DFT results

SeTe₂Zn₃ (I4̄m2) | PBE | elastic Debye temperature 210.6 K
ordered Sn₀.₃₁₂₅Ge₀.₀₆₂₅Si₀.₆₂₅ (P2) | GFN1-xTB (tight binding) | elastic Debye temperature 296.5 K
O₆PbSc₂Sn (R3) | PBEsol | elastic Debye temperature 427.6 K
ordered CdS₀.₅Se₀.₂₅Te₀.₂₅ (Pm) | PBEsol | elastic Debye temperature 185.7 K